| crystal | method | remark | result |
|---|---|---|---|
| the reaction ZnF* + H* → Zn* + HF* on W(110) | rev-vdW-DF2 | the saddle is only one stage's, and another may be higher; DFT didn't follow the whole path | d(Zn–F) at the transition state for the bond being cleaved 2.05 Å; F···H distance in the TS geometry (bond making) 1.22 Å; imaginary frequency of the transition state (magnitude, rigid slab) 1016 cm^-1; q_ads(TS), net Bader charge -0.23 e; ΔE_ZPE‡ for the forward reaction -0.09 eV |
| ZnF* → Zn* + F* on Ir(111) | rev-vdW-DF2 | - | d(Zn–F) at the transition state for the bond being cleaved 3.63 Å; imaginary frequency of the transition state (magnitude, rigid slab) 46 cm^-1; q_ads(TS), net Bader charge -0.15 e; ΔE_ZPE‡ for the forward reaction 0.00 eV |